Calculated properties

Calculations on slip by 1/3[11-20] on (0001) in CoSn (P6/mmm) (between atomic planes 2.10 Å apart) with LDA on r2SCAN geometries (remark: not checked against measurements) yield an unstable stacking fault energy γ_usf with relaxation only normal to the slip plane of 1350 mJ/m².